Simulation summary

Crystal & Symmetry & Case & Functional & Remark & Result \\
\hline
Li$_3$Ti$_2$Hf & P4/mmm, No. 123 & - & N12-SX & - & largest spin moment on one atom 0.945 μB \\
GaTaO$_4$ (gallium tantalate) & C2/m, No. 12 & on the lattice of InTaO4 & G0W0+BSE & - & binding energy of the lowest direct exciton 0.623 eV; energy of the lowest bright exciton 4.931 eV; refractive index at 589 nm with excitons 2.115 \\
ZnHg$_2$MgSeTe$_3$ & Cm, No. 8 & - & PET-OMat-S (machine-learned potential) & - & transverse speed of sound in a polycrystal 1.582 km/s; elastic Debye temperature 165.0 K \\
BaMgH2O2At2 & Cm & - & r2SCAN & without LO-TO splitting & highest zone-center phonon 3707 cm-1 \\
RhPCl$_2$ & P3m1, No. 156 & - & HSE06+D3(BJ) & - & volume 19 Å³/atom \\
Bi$_2$TeS & R3m, No. 160 & - & HSE06 & without LO-TO splitting & highest zone-center phonon 140 cm-1 \\
Ag2HgGeTe4 & I-4 & +1.5% biaxial strain in the (001) plane & r2SCAN & - & strain normal to the (001) plane -2.147 % \\
Al$_5$In$_2$As$_4$P$_3$ & R3m, No. 160 & - & PBEsol & - & bulk modulus 72 GPa \\